Computed values

1. gamma-lithium aluminate, (001) facet, d<sub>slab</sub> = 6.3 Å: HSE06@PBE calculated bandgap 5.53 eV
2. BiSbTe3 (R3m), sheet, 3 layers: r2SCAN+rVV10 (remark: doubtful) ionisation energy 4.73 eV